Computed values

Crystal & Symmetry & System & Theory & Remark & Result \\
\hline
HfSiO4 & I41/amd & W substituting for Si, 1 in 8 & r2SCAN+rVV10 & - & total magnetization of the cell 2 μ_B; maximum local spin moment 0.826 μ_B \\
NaAgGa2S4 & I-4, tetragonal & neutral silver antisite on the gallium site (site 1 of 2), supercell of 32 atoms & GGA-PBEsol & - & total magnetization of the cell 1.924 μ_B; maximum local spin moment 0.247 μ_B \\
ordered K0.5Li0.5Br & Cmcm, orthorhombic & neutral vacant lithium site, supercell of 32 atoms & MGGAC & doubtful: the moment doesn't fit the electron count, so bands are partly filled on this k-mesh & total magnetization of the cell 0.887 μ_B; maximum local spin moment 0.142 μ_B \\
Cu2CdSiS4 & Pmn21 & Ge substituting for Cu, 1 in 8 & r2SCAN+D3(BJ) & - & total magnetization of the cell 1 μ_B; maximum local spin moment 0.295 μ_B \\
titanite-type CaGe2O5 & C2/c, monoclinic & iridium atom occupying a calcium lattice site, 1 out of 4 & Hartree-Fock & - & total magnetization of the cell 1 μ_B; maximum local spin moment 0.677 μ_B \\
K2CuIrH6 & P-3m1, trigonal & neutral vacant iridium site, supercell of 60 atoms & MS-B86bl & - & total magnetization of the cell 1 μ_B; maximum local spin moment 0.188 μ_B \\
MgVSiO5 & Cc, monoclinic & neutral silicon antisite on the vanadium site, supercell of 32 atoms & GGA-PBEsol & - & total magnetization of the cell 3 μ_B; maximum local spin moment 0.784 μ_B \\
Mn6Co6WGe5 & P-62m, hexagonal & intermediate defect pair & HISS & doubtful: the cell, or its vacuum, may be too small for this result & total magnetization of the cell 50.91 μ_B \\
Ba2SiO4 & P21/m & B substituting for Si, 1 in 8 & r²SCAN & - & total magnetization of the cell 1 μ_B; maximum local spin moment 0.472 μ_B \\
KInTe2 & I4/mcm, tetragonal & neutral vacant potassium site, supercell of 32 atoms & r2SCAN+rVV10 & doubtful: the moment doesn't fit the electron count, so bands are partly filled on this k-mesh & total magnetization of the cell 0.578 μ_B; maximum local spin moment 0.025 μ_B \\
Sc5Cu5O13 & P1, triclinic & zinc atom occupying a copper lattice site (site 5 of 5), 1 out of 10 & GGA-PBEsol & doubtful: the cells may be in different spin or electronic states, so their differences needn't come from the stated change & total magnetization of the cell 1 μ_B; maximum local spin moment 0.363 μ_B \\
SrCaNI & P-6m2, hexagonal & neutral vacant iodine site (next to 6 Sr), supercell of 32 atoms & vdW-DF-cx & doubtful: a missing or small moment may come from starting with too little spin, or none & total magnetization of the cell 0.000 μ_B; maximum local spin moment 0.000 μ_B \\
pyrite-type MgO2 & - & niobium atom occupying a magnesium lattice site, 1 out of 8 & SCAN+rVV10 & - & total magnetization of the cell 3 μ_B; maximum local spin moment 0.675 μ_B \\
ThOHCl & R-3m, rhombohedral & neutral vacant chlorine site, supercell of 32 atoms & r2SCAN+D4 & - & total magnetization of the cell 1 μ_B; maximum local spin moment 0.054 μ_B \\
Ta2Rh5Ni & Pbam & Fe substituting for Ni, 1 in 4 & GGA-PBEsol & doubtful & total magnetization of the cell 2.086 μ_B \\
AgP2BiS6 & P-1, triclinic & arsenic atom occupying a sulfur lattice site (site 2 of 6), 1 out of 24 & r2SCAN+D3(BJ)-ATM & - & total magnetization of the cell 1 μ_B; maximum local spin moment 0.299 μ_B \\